formula	space group	theory	remark	fractional change in magnetic moment per fractional change in volume	bulk modulus under hydrostatic loading [GPa]
TbFe₂Al₁₀	Cmcm	DFT-r2SCAN	4f moments left out	13.1	103
Heusler Co2FeGe	Fm-3m	DFT-r2SCAN	-	0.23	210